Task: estimate the DFT-LDA result for selenium disulfide (C2, #5) (ordering with C2 symmetry, 33% of pairs unlike).
Answer: energy measured from that of the C2 ordering with an unlike-pair fraction of 67% -8.013 meV/atom